Relaxed structures from a DFT study of these cases:
- tetrakis(dimethylamido)hafnium adsorbed on a full inhibitor layer of (dimethylamino)trimethylsilane (bound by SiMe3(NMe2) + H* → SiC3H9* + C2H7N; 2.5 per nm²) on amorphous Si2N2O with 1.7 NH2, 3.4 OH and 3.4 NH per nm²
- the reaction N-H* + Hf(NMe2)4 → N-Hf(NMe2)3* + HNMe2 (Hf(NMe2)4 = tetrakis(dimethylamido)hafnium) at a full inhibitor layer of (dimethylamino)trimethylsilane (bound by SiMe3(NMe2) + H* → SiC3H9* + C2H7N; 2.5 per nm²) on amorphous Si2N2O with 1.7 NH2, 3.4 OH and 3.4 NH per nm²
- the reaction O-[C3H9Si]* + Hf(NMe2)4 → O-Hf(NMe2)3* + [C3H9Si]NMe2 (Hf(NMe2)4 = tetrakis(dimethylamido)hafnium) at a full inhibitor layer of (dimethylamino)trimethylsilane (bound by SiMe3(NMe2) + H* → SiC3H9* + C2H7N; 2.5 per nm²) on amorphous Si2N2O with 1.7 NH2, 3.4 OH and 3.4 NH per nm²
- the reaction O-H* + Hf(NMe2)4 → O-Hf(NMe2)3* + HNMe2 (Hf(NMe2)4 = tetrakis(dimethylamido)hafnium) at a full inhibitor layer of (dimethylamino)trimethylsilane (bound by SiMe3(NMe2) + H* → SiC3H9* + C2H7N; 2.5 per nm²) on amorphous Si2N2O with 1.7 NH2, 3.4 OH and 3.4 NH per nm²
- tetrakis(dimethylamido)hafnium adsorbed on a full inhibitor layer of (dimethylamino)trimethylsilane (bound by SiMe3(NMe2) + H* → SiC3H9* + C2H7N; 2.5 per nm²), less one molecule per cell, on amorphous Si2N2O with 1.7 NH2, 3.4 OH and 3.4 NH per nm²
- the reaction O-H* + Hf(NMe2)4 → O-Hf(NMe2)3* + HNMe2 (Hf(NMe2)4 = tetrakis(dimethylamido)hafnium) at a full inhibitor layer of (dimethylamino)trimethylsilane (bound by SiMe3(NMe2) + H* → SiC3H9* + C2H7N; 2.5 per nm²), less one molecule per cell, on amorphous Si2N2O with 1.7 NH2, 3.4 OH and 3.4 NH per nm²
- the reaction N-H* + Hf(NMe2)4 → N-Hf(NMe2)3* + HNMe2 (Hf(NMe2)4 = tetrakis(dimethylamido)hafnium) at a full inhibitor layer of (dimethylamino)trimethylsilane (bound by SiMe3(NMe2) + H* → SiC3H9* + C2H7N; 2.5 per nm²), less one molecule per cell, on amorphous Si2N2O with 1.7 NH2, 3.4 OH and 3.4 NH per nm²
- the reaction O-[C3H9Si]* + Hf(NMe2)4 → O-Hf(NMe2)3* + [C3H9Si]NMe2 (Hf(NMe2)4 = tetrakis(dimethylamido)hafnium) at a full inhibitor layer of (dimethylamino)trimethylsilane (bound by SiMe3(NMe2) + H* → SiC3H9* + C2H7N; 2.5 per nm²), less one molecule per cell, on amorphous Si2N2O with 1.7 NH2, 3.4 OH and 3.4 NH per nm²

They can include metastable forms and reference structures, such as a clean host or a free molecule. Learned potentials proposed many of the starting structures, and made any amorphous part.

A slab (C14H64HfN42O18Si37), relaxed in r2SCAN+rVV10 with the first 43 atoms held:
176
Lattice="10.922 0 0 0.0679 10.7905 0 0 0 32.5" pbc="T T F"
H 0.708 9.594 6
H 10.115 7.177 6.79
N 0.896 10.101 6.853
H 7.609 5.787 6.981
H 4.85 7.588 7.139
H 3.106 3.447 7.18
H 0.412 4.178 7.151
H 6.426 8.573 7.28
H 3.903 5.499 7.486
H 7.761 3.693 7.649
O 9.733 1.228 7.785
H 4.053 0.94 7.923
N 7.094 8.241 7.956
Si 10.594 10.637 7.956
N 2.712 3.195 8.079
Si 4.576 6.609 8.206
Si 7.427 6.565 8.23
Si 10.137 7.73 8.165
N 9.49 9.339 8.226
N 7.232 0.273 8.261
Si 1.631 9.395 8.302
H 3.095 9.39 8.338
N 7.762 3.069 8.437
Si 1.142 3.917 8.402
H 6.286 0.528 8.525
Si 8.35 1.501 8.583
N 0.922 7.84 8.628
Si 3.59 1.934 8.909
Si 7.85 9.495 8.861
N 6.018 6.035 9.082
N 8.939 6.819 9.06
N 0.775 10.541 9.269
N 3.588 7.161 9.469
O 0.424 2.97 9.571
N 1.164 5.246 9.554
Si 1.85 6.815 9.665
O 4.874 2.335 9.835
O 2.588 1.441 10.069
Si 8.107 3.356 10.133
N 8.503 1.684 10.305
N 9.365 4.446 10.44
Si 9.002 6.091 10.548
Si 0.161 4.258 10.594
Si 1.459 0.441 10.608
N 7.654 9.653 10.6
Si 6.163 5.464 10.731
N 6.681 3.826 10.957
Si 7.757 0.534 11.246
Si 3.827 7.163 11.179
O 2.452 10.028 11.25
Si 5.546 2.576 11.309
O 10.34 6.605 11.286
N 2.097 7.25 11.346
N 7.528 6.309 11.386
O 4.791 5.881 11.497
N 0.456 1.042 11.909
N 6.251 1.098 11.951
O 4.379 8.372 12.108
Si 1.802 8.783 12.053
N 0.132 9.11 12.072
N 0.454 4.018 12.325
Si 7.967 9.193 12.295
O 4.608 3.365 12.37
Si 10.435 7.634 12.549
N 8.792 10.72 12.52
Si 10.46 10.618 12.678
Si 0.872 2.423 12.892
Si 8.035 6.401 13.022
N 8.837 7.911 12.973
Si 5.914 0.131 13.406
N 2.482 2.24 13.386
N 6.617 9.284 13.356
Si 3.974 8.955 13.625
Si 3.734 3.349 13.724
Si 10.801 5.065 13.727
N 9.031 5.152 13.744
N 0.38 6.74 13.7
N 2.298 8.692 13.703
N 4.308 10.647 13.732
N 6.87 6.389 14.248
O 10.924 2.155 14.281
O 10.675 10.478 14.314
Si 3.262 1.086 14.426
O 3.294 4.741 14.405
O 6.805 3.627 14.635
Si 6.428 8.032 14.628
O 6.646 0.897 14.663
Si 1.374 7.679 14.766
N 4.436 2.309 14.918
Si 7.712 4.957 14.89
N 4.76 8.145 14.888
Si 0.319 0.873 15.228
N 0.671 4.56 15.169
Si 6.1 2.306 15.291
H 4.21 7.386 15.289
H 10.787 9.126 15.414
N 2.004 0.59 15.486
H 0.285 3.747 15.623
Si 2.262 5.024 15.691
N 2.351 6.731 15.775
O 7.358 8.434 15.916
O 0.478 8.521 15.863
H 7.5 9.381 16.004
H 2.231 10.533 16.024
N 8.227 4.931 16.503
H 5.39 6.216 16.513
O 10.434 1.004 16.615
H 2.421 7.085 16.723
H 8.719 5.748 16.833
N 6.572 2.405 16.944
H 7.577 2.519 17.018
O 2.619 4.416 17.145
H 7.56 4.615 17.192
H 4.029 2.285 17.389
H 10.552 6.151 17.402
H 4.456 8.536 17.46
H 9.076 9.104 17.519
H 6.291 1.653 17.554
H 5.245 4.861 17.607
C 5.343 5.954 17.578
H 7.864 10.369 17.793
H 4.553 0.65 17.869
H 2.872 1.096 17.908
H 0.154 4.543 17.874
H 6.315 6.226 18.017
Si 10.078 0.48 18.135
C 3.872 1.476 18.102
C 8.823 9.969 18.133
H 1.111 9.717 18.237
C 10.798 5.52 18.267
N 4.265 6.599 18.289
C 4.456 8.024 18.433
H 1.424 2.674 18.74
H 0.071 7.994 18.702
H 9.888 2.885 18.806
H 8.352 2.053 18.934
H 9.889 5.402 18.879
H 5.421 8.256 18.915
C 0.761 10.531 18.874
H 1.502 0.453 18.975
Hf 2.829 5.374 19.028
N 0.943 6.125 19.037
C 9.425 1.943 19.099
H 3.659 8.444 19.053
H 8.672 9.607 19.155
H 5.943 3.638 19.466
C 0.488 7.405 19.526
C 1.462 2.858 19.814
Si 4.09 2.019 19.853
H 0.553 10.116 19.863
H 1.306 7.962 19.978
H 6.529 2.114 20.115
H 0.763 3.662 20.059
H 9.567 1.81 20.174
C 5.723 2.85 20.189
N 2.828 3.266 20.215
H 10.61 7.291 20.277
H 1.138 1.964 20.354
H 5.29 6.458 20.56
H 4.588 10.533 20.629
N 3.22 6.295 20.901
H 2.859 0.164 21.003
C 3.881 0.552 20.996
H 5.769 3.271 21.195
C 4.55 6.667 21.334
H 4.618 7.74 21.587
C 2.792 3.483 21.684
H 1.284 6.289 21.731
H 1.992 4.176 21.932
H 4.175 0.759 22.027
H 3.728 3.912 22.033
C 2.302 6.599 21.974
H 2.598 2.537 22.202
H 4.85 6.12 22.247
H 2.278 7.681 22.192
H 2.589 6.108 22.921

A slab (C9H49HfN41O18Si36), relaxed in r2SCAN+rVV10 with the first 43 atoms held:
154
Lattice="10.922 0 0 0.0679 10.7905 0 0 0 32.5" pbc="T T F"
H 0.708 9.594 6
H 10.115 7.177 6.79
N 0.896 10.101 6.853
H 7.609 5.787 6.981
H 4.85 7.588 7.139
H 3.106 3.447 7.18
H 0.412 4.178 7.151
H 6.426 8.573 7.28
H 3.903 5.499 7.486
H 7.761 3.693 7.649
O 9.733 1.228 7.785
H 4.053 0.94 7.923
N 7.094 8.241 7.956
Si 10.594 10.637 7.956
N 2.712 3.195 8.079
Si 4.576 6.609 8.206
Si 7.427 6.565 8.23
Si 10.137 7.73 8.165
N 9.49 9.339 8.226
N 7.232 0.273 8.261
Si 1.631 9.395 8.302
H 3.095 9.39 8.338
N 7.762 3.069 8.437
Si 1.142 3.917 8.402
H 6.286 0.528 8.525
Si 8.35 1.501 8.583
N 0.922 7.84 8.628
Si 3.59 1.934 8.909
Si 7.85 9.495 8.861
N 6.018 6.035 9.082
N 8.939 6.819 9.06
N 0.775 10.541 9.269
N 3.588 7.161 9.469
O 0.424 2.97 9.571
N 1.164 5.246 9.554
Si 1.85 6.815 9.665
O 4.874 2.335 9.835
O 2.588 1.441 10.069
Si 8.107 3.356 10.133
N 8.503 1.684 10.305
N 9.365 4.446 10.44
Si 9.002 6.091 10.548
Si 0.161 4.258 10.594
Si 1.456 0.444 10.608
N 7.651 9.661 10.609
Si 6.164 5.467 10.731
N 6.686 3.83 10.954
Si 3.833 7.174 11.183
Si 7.762 0.541 11.258
Si 5.559 2.574 11.295
O 10.339 6.604 11.287
N 2.102 7.256 11.346
O 2.452 10.038 11.264
N 7.525 6.311 11.392
O 4.798 5.893 11.5
N 0.434 1.042 11.893
N 6.267 1.118 11.98
O 4.389 8.376 12.128
Si 1.806 8.785 12.057
N 0.134 9.109 12.062
O 4.578 3.377 12.291
N 0.425 4.015 12.325
Si 7.961 9.207 12.312
Si 10.428 7.64 12.544
N 8.796 10.727 12.534
Si 10.464 10.612 12.675
Si 0.838 2.415 12.883
Si 8.013 6.413 13.034
N 8.83 7.916 12.972
N 2.456 2.226 13.338
N 6.631 9.324 13.401
Si 5.932 0.176 13.458
Si 3.691 3.362 13.62
Si 3.987 8.975 13.643
Si 10.755 5.072 13.706
N 8.999 5.16 13.75
N 0.373 6.742 13.694
N 2.308 8.691 13.708
N 4.32 10.672 13.752
O 3.206 4.797 14.174
O 10.917 2.137 14.288
N 6.877 6.431 14.292
O 10.72 10.456 14.302
Si 3.258 1.118 14.411
O 6.627 0.964 14.73
O 6.814 3.653 14.736
Si 6.443 8.076 14.676
Si 1.378 7.676 14.758
N 4.396 2.387 14.852
Si 7.711 4.996 14.947
N 4.769 8.183 14.929
N 0.617 4.571 15.145
Si 0.341 0.853 15.23
Si 6.02 2.358 15.349
H 4.242 7.399 15.309
N 2.03 0.623 15.499
Si 2.239 5.009 15.5
H 10.782 9.089 15.462
H 0.276 3.738 15.598
N 2.363 6.694 15.753
O 0.494 8.487 15.881
O 7.369 8.478 15.971
H 7.444 9.427 16.114
H 2.289 10.604 16.081
O 10.469 0.922 16.621
N 8.222 5.017 16.555
H 2.377 7.001 16.718
O 2.713 4.211 16.818
H 8.668 5.831 16.948
N 6.191 2.391 17.051
H 7.712 4.468 17.231
H 5.504 6.86 17.199
H 6.941 1.89 17.501
H 5.372 2.44 17.642
H 5.505 5.16 17.69
H 8.945 9.288 17.829
H 0.518 5.933 17.965
H 7.947 10.736 17.974
C 5.399 6.191 18.061
Si 10.303 0.483 18.199
H 0.91 9.304 18.201
H 3.921 8.418 18.284
C 8.836 10.233 18.366
H 1.867 10.749 18.541
Hf 3.092 4.646 18.704
N 4.128 6.368 18.745
H 6.256 6.379 18.725
C 0.914 10.255 18.74
H 9.267 2.631 18.821
H 2.535 1.968 18.991
H 10.272 5.147 19.027
C 0.281 5.732 19.016
H 4.066 1.1 19.115
H 0.087 2.704 19.065
C 3.893 7.735 19.148
C 10.131 2.059 19.174
H 8.637 9.996 19.415
H 0.076 6.697 19.503
C 3.455 1.888 19.585
N 4.139 3.166 19.633
H 2.917 7.827 19.628
N 1.36 5.02 19.68
H 0.868 10.044 19.812
H 6.082 2.384 19.942
H 4.658 8.086 19.856
H 9.989 1.859 20.239
C 5.379 3.116 20.369
H 5.867 4.093 20.36
H 3.165 1.53 20.584
H 0.128 4.103 21.134
C 1.039 4.715 21.057
H 5.217 2.829 21.419
H 1.856 4.165 21.53
H 0.866 5.631 21.64
